Ta2ZnN4 [R-3] | r2SCAN | density 7.60 g/cm3 | decomposition energy (negative if stable) 96 meV per atom | cohesion energy 6.15 eV atom⁻¹
AlNiBa2N3 [P2_1/c] | r2SCAN | density 5.20 g/cm3 | decomposition energy (negative if stable) 35 meV per atom | cohesion energy 4.69 eV atom⁻¹
In2MoO5 [Cmcm] | r²SCAN+U | density 6.04 g/cm3 | decomposition energy (negative if stable) 91 meV per atom
SbB2CO6 [P1] | r²SCAN+rVV10 | density 3.28 g/cm3 | decomposition energy (negative if stable) 85 meV per atom | cohesion energy 5.92 eV atom⁻¹ | density of states at the Fermi level 0.04 per eV per atom